Compound	Space group	Case	Method	μ_Ni in the PAW sphere at defect charge state q = -2 [Bohr magnetons]
lead zirconate titanate 50/50	No. 160	nickel substitutional on titanium	r²SCAN	1.66